Simulation summary

Ru(CH3CH)_ads → Ru_ads + CH3CH_ads on ruthenium (10-15); r2SCAN+rVV10//rev-vdW-DF2 (remark: this method puts whole depositions too far uphill); reaction energy (each species adsorbed separately): 0.17 eV
Al/Co-terminated CoAl(110) with adsorbed CH3CH(CH3)NCHCHNC(CH)CH3; optB88-vdW//rev-vdW-DF2 (remark: the same calculation in rev-vdW-DF2 missed its lab check); formation energy (against CH4(g), NH3(g) and H2(g)): 6.13 eV
cubic Ni3Si (trinickel silicide) (Pm-3m, #221), diffusion of interstitial oxygen; RPBE + harmonic transition-state theory on rescaled r2SCAN geometries and vibrations (remark: not checked against measurements); log10 of the diffusivity in m²/s (100 °C): -15.8; log10 of the diffusivity in m²/s (400 °C): -11.6; log10 of the diffusivity in m²/s (800 °C): -9.6; activation energy of diffusion (Arrhenius slope at 400 °C): 0.71 eV; log10 of the diffusion prefactor D0 in m²/s (400 °C): -6.2
H-elimination step cyclo[C(CHCH3)CHCHCHCH]* → cyclo[C(CHCH2)CHCHCHCH]* + H* on an Ir(211) slab; optB88-vdW//rev-vdW-DF2 (remark: the same calculation in rev-vdW-DF2 missed its lab check); activation barrier from the adsorbed reactant: 0.52 eV; energy of the transition state relative to the gas-phase reactant: -3.28 eV
bare Mo(110), C atom (bonded to H and 2 C, and to 3 Mo of the surface; one of 2 alike) of intact adsorbed (benzene)(1,3-cyclohexadiene)ruthenium, coverage 0.89 per nm²; r2SCAN on r2SCAN+rVV10 geometries (remark: partly dissociated, with a bond stretched by over 18%); Bader charge of C (ground state): -0.37 e; Bader charge of C (with the core hole, counting its charge): -1.19 e; adsorbate's gain of Bader electrons with the core hole (which overstates the charge transfer): 0.81; range of the initial-state C 1s shifts over the like atoms (highest less lowest): 0.31 eV
Al2O3 on the In-terminated InAs(001) surface, Al atom (bonded to 5 O at 1.79 to 1.91 Å; 5.3 Å into the amorphous Al2O3 from the interface) in a stack; PBEsol ΔSCF on HSE06 geometries (remark: atoms' shifts narrowly missed their lab check; one small model of the interface; the frozen core made Al's shifts 12% off in test molecules); core-level Al 2p binding-energy shift (relative to the mean line inside the amorphous Al2O3): 0.08 eV; initial-state part of the Al 2p shift (relative to the mean line inside the amorphous Al2O3): 0.07 eV; final-state (screening) part of the Al 2p shift (relative to the mean line inside the amorphous Al2O3): 0.01 eV
reaction of H3O⁺(aq) with the SiCN model cluster Si(NH2)3-N(CH3)2 that hydrolyzes the Si–N bond, 3 further explicit waters, etchant at 1 mol/L, associative path; r2SCAN-D4/SMD//B3LYP-D4 (remark: this method missed its lab check; the change with temperature is unreliable; probably overstates the barrier, as another protonated group would leave first; ωB97M-V's Si-N barriers are far below those from measured etch rates); log10 of the Eyring rate per bond in s⁻¹ (80 °C, 1 mol/L of etchant): 7.5; log10 of the Eyring rate per bond in s⁻¹ (160 °C, 1 mol/L of etchant): 8.7
amorphous Al2O3 with 7.2 OH/nm², reaction O-H* + MoO2Cl2 → O-MoO2Cl* + HCl at a full inhibitor layer of 1,2-ethanedithiol (bound by ethanedithiol + OH* → C2H5S2* + H2O; 2.7 per nm²), less one molecule per cell,, 1.11 nm² cell; r2SCAN+rVV10 (remark: not checked against measurements; one patch of a glass that a learned potential made; the slab has a lower form); transition-state energy (relative to the separated reactants): -0.40 eV; activation barrier (from the adsorbed state): 1.07 eV; reaction energy (from the separated reactants to the adsorbed products): -1.03 eV; reaction energy (from the separated reactants to the separated products): -0.38 eV
cubic TiN (titanium(III) nitride) (Fm-3m, #225), vacancy-mediated iron diffusion, on N's site, paired with a vacancy of N; r2SCAN (remark: not checked against measurements); solute-vacancy binding energy (positive if they attract): 0.04 eV
gas-phase dissociation ZnCl(OMe)⁺ → Zn(OMe)⁺ + Cl; ωB97M-V//ωB97X-D3(BJ) (remark: not checked against measurements); dissociation energy at 0 K: 3.17 eV
(0001) face of beta-Si3N4 carrying 6.0 NH2 sites and 6.0 NH sites per nm², band of the antisymmetric C-H stretch of CH3 bonded to N (2 modes per cell) at the reacting site after the step N-H* + SiMe3(NMe2) → N-SiMe2(NMe2)* + CH4, 1.5 nm² cell; PBEsol (remark: not checked against measurements; the product may have lower forms; rough, from few k-points); infrared intensity (per cell, summed over both in-plane directions): 31 km/mol
He + Te system (two neutral atoms in free space), lowest electronic state found, spin-unrestricted; scalar-relativistic r2SCAN; expectation value of S² (0.1 Å apart): 0.00; expectation value of S² (0.125 Å apart): 0.00; expectation value of S² (0.15 Å apart): 0.00; expectation value of S² (0.2 Å apart): 0.00; expectation value of S² (0.25 Å apart): 0.00; expectation value of S² (0.3 Å apart): 0.00
gaseous tris(dimethylamino)silane (SiH(NMe2)3), Si atom (bonded to H and 3 N), isolated molecule; r2SCAN+rVV10; bond length Si-H: 1.49 Å; shortest bond length Si-N: 1.71 Å; longest bond length Si-N: 1.72 Å
gas-phase ion-pair formation e⁻ + Mg(NEt2)(OH) → Mg(OH)⁻ + NEt2⁺ (rearranged) + e⁻; PBE0-D3(BJ)//ωB97X-D3(BJ) (remark: not checked against measurements); thermochemical threshold energy at 0 K: 6.86 eV
amorphous SiO2 surface at a coverage of 4.1 Si-CH3 groups per nm², O atom (in C2H4O; bonded to C, and to Si of the surface) of reacted MeCHO (turned into C3H7O (with CH3 from the slab, on Si)), coverage 0.69 per nm²; r2SCAN ΔSCF on r2SCAN+rVV10 geometries (remark: not checked against measurements; one small patch, and a learned potential made the glass; other products may be lower); core-level O 1s binding-energy shift (relative to O bonded to C in gaseous MeCHO): -1.65 eV; initial-state part of the O 1s shift (relative to O bonded to C in gaseous MeCHO): -0.32 eV; final-state (screening) part of the O 1s shift (relative to O bonded to C in gaseous MeCHO): -1.33 eV
cubic Al (aluminium) (Fm-3m, #225), Si_Al-H_i pair, 108-site supercell; r2SCAN (remark: not checked against measurements); binding energy (of the most stable configuration found, positive if they attract): 0.009 eV
polar orthorhombic (Pca21) HfO2 with La on 3.12% of the cation sites, Gd on 3.12% of the cation sites and compensating vacancies on 1.56% of the O sites, stress-free, one quasi-random Hf30LaGdO63 cell, uniform polarization reversal through the tetragonal structure; r2SCAN+rVV10 (remark: not checked against measurements; the tetragonal structure is distorted); switching barrier: 68.4 meV per formula unit; energy of the reversed state relative to the start, with the dopants left in place: 33.7 meV per formula unit; spontaneous polarization (half the charge switched along c): 48.8 μC/cm²
amorphous oxide with a metal composition of In:Ga:Zn = 2:1:1, O atom (neighbours Ga at 1.86 Å (which has 4 O), Zn at 1.92 Å (4 O), In at 2.14 Å (6 O)), defect-free, quenched sample 6; LAK ΔSCF on r2SCAN geometries (remark: not checked against measurements; a learned potential made the glass); core-level O 1s binding-energy shift (relative to its element's mean in the defect-free film): -0.05 eV
gaseous TiCl3(OSiH3), name: trichloro(siloxo)titanium; CCSD(T)//ωB97X-D3(BJ) (remark: not checked against measurements); vertical ionization energy: 11.43 eV; vertical electron affinity: 1.65 eV
hydroxylated monoclinic ZrO2(-111), with 4.5 bridging OH per nm², reaction [C4H10O3P]H* + Hf(NMe2)4 → [C4H10O3P]Hf(NMe2)3* + HNMe2 (Hf(NMe2)4 = tetrakis(dimethylamido)hafnium) at a full inhibitor layer of butylphosphonic acid (bound by BuPO3H2 + OH* → PC4H10O3* + H2O; 4.5 per nm²), less one molecule per cell,, 1.33 nm² cell, gas at 10 Pa; transition-state theory on rev-vdW-DF2//r2SCAN+rVV10 (remark: not checked against measurements; from a constrained structure, not a true saddle; the reference layer relaxed to a lower form; the top may be a constrained point on the way into the layer; with estimated vibrations); Arrhenius activation energy of the reaction from the adsorbed state (250 °C): 0.15 eV; log10 of the rate constant of the reaction from the adsorbed state in s⁻¹ (250 °C): 5.6; log10 of the reaction probability per collision (250 °C): -7.0
monoclinic hafnium(IV) oxide (P21/c, #14), substitutional technetium on the hafnium site, net spin 1 μB at charge +2 and 2 μB at charge +1; r2SCAN (remark: such energies were too low in their lab check); vertical emission energy if radiative (electron capture at charge +2): 3.16 eV
amorphous In-Ga-Zn oxide (In:Ga:Zn = 1:3:6), Zn atom (bonded to 4 O at 1.90 to 1.99 Å), defect-free, quenched sample 4; r2SCAN with semicore states (remark: such values missed their lab check; a learned potential made the glass); quadrupole coupling C_Q of ⁶⁷Zn: -13.3 MHz
reaction TiBr4* → TiBr3* + Br* on Si-terminated C54-TiSi2(111) precovered with 8.8 Br per nm², 1.36 nm² cell; harmonic transition-state theory on RPBE//rev-vdW-DF2 (remark: the surface itself rearranges; it may split as it lands; the layer has a lower arrangement that the search missed; the barrier may be too high, as the path starts above the reactants' lowest state; the layer rearranges into a higher form than its reference, and a lower one may exist; the search may have missed a lower arrangement of the layer; may include a further rebuilding of the surface; the layer is metastable; DFT didn't follow the whole path; may be too fast, as any rise to the separated fragments isn't counted; the reactant is unbound in this method, so this means little); log10 of the forward rate constant in s⁻¹ (200 °C): -29.0; log10 of the forward rate constant in s⁻¹ (300 °C): -21.8; log10 of the forward rate constant in s⁻¹ (400 °C): -16.8
gas-phase reaction Ta(OMe)5 + SiH4 → TaH(OMe)4 + SiH3(OMe); ωB97M(2)//PBE0-D3(BJ) (remark: not checked against measurements); reaction enthalpy at 298 K: 46.9 kJ/mol
isolated system of two neutral palladium atoms, lowest electronic state found, relative to the separate atoms; scalar-relativistic LDA (remark: not checked against measurements); interaction energy (0.35 Å apart): 8344.7 eV; interaction energy (0.4 Å apart): 5714.8 eV; interaction energy (0.45 Å apart): 4081.1 eV; interaction energy (0.5 Å apart): 3014.5 eV; interaction energy (0.6 Å apart): 1716.7 eV; interaction energy (0.7 Å apart): 983.4 eV
atomic H adsorbed on Si-terminated CoSi2(111) precovered with 5.4 SiCl per nm², 1.12 nm² cell; optB88-vdW//rev-vdW-DF2 (remark: the same calculation in rev-vdW-DF2 missed its lab check on clean surfaces); formation energy (against H2(g)): -0.12 eV; change in adsorption energy from the clean surface (positive if weaker): 0.19 eV
low-density amorphous structure of InGaZnO4 at 4.75 grams per cubic centimetre, O atom (neighbours Ga at 1.87 Å (which has 5 O), Ga at 1.87 Å (4 O), Ga at 1.96 Å (5 O)), defect-free, quenched sample 7; HSE06 ΔSCF on r2SCAN geometries (remark: not checked against measurements; a learned potential made the glass); core-level O 1s binding-energy shift (relative to its element's mean in the defect-free film): 0.52 eV
Al-substituted SrTiO3 perovskite (2 Al replacing Ti, 1 O vacancy, 4-f.u. cell), lowest arrangement found, stress-free, space group P4/mmm; r2SCAN+rVV10 (remark: not checked against measurements); share of O in the valence band edge: 0.99; share of Ti in the conduction band edge: 0.87; share of O in the conduction band edge: 0.11
amorphous oxide with a metal composition of In:Ga:Zn = 4:2:3, In atom (bonded to 4 O; to 5 O without the defect; 2.43 Å from the defect) at an O vacancy (charge +2; the missing O was bonded to 2 In, 1 Ga and 1 Zn; nearest metals Ga at 2.1 Å, In at 2.4 Å, In at 2.5 Å, Zn at 2.7 Å and In at 3.0 Å); HSE06 on r2SCAN geometries (remark: such values missed their lab check, which had only other elements; a learned potential made the glass); quadrupole coupling C_Q of ¹¹⁵In: -184 MHz
Ga2O3 in the amorphous state, O atom (bonded to 4 Ga; 3.18 Å from the defect) at interstitial H (charge +1; as a hydroxyl; nearest metals Ga at 2.4 Å, Ga at 2.5 Å, Ga at 2.6 Å, Ga at 2.6 Å and Ga at 2.7 Å); r2SCAN (remark: such values missed their lab check; a learned potential made the glass); quadrupole coupling C_Q of ¹⁷O: 4.35 MHz; field-gradient asymmetry η: 0.33
Al3Sc(111) slab with Al/Sc termination carrying adsorbed Al(CH3CH(CH2)CH3)I2; r2SCAN+rVV10//rev-vdW-DF2 (remark: the same calculation in rev-vdW-DF2 missed its lab check on binding energies; some starts fell apart, so it may be short-lived); harmonic free energy of adsorption at 10 Pa (200 °C): -1.06 eV; harmonic free energy of adsorption at 10 Pa (300 °C): -0.78 eV; harmonic free energy of adsorption at 10 Pa (400 °C): -0.49 eV
cleavage by aqueous H3PO4 of the Ta–N bond in a TaO(OH)2-NHTaO(OH)2 cluster modeling the oxidized surface of tantalum nitride, 3 further explicit waters, etchant at 1 mol/L, an alternative to the lowest path found, a path on which the metal first binds the new group; ωB97M-V/C-PCM//B3LYP-D4 (remark: this method missed its lab check; the metal has fewer neighbors than in many solids, so may react far more easily than its film; the metal may hold too few waters; ωB97M-V's barriers on metals are below measured ones; forms with a further bridge, which can be much lower, were left out); Gibbs energy barrier at 25 °C (largest rise from the reactants or any minimum reached first): 91.4 kJ/mol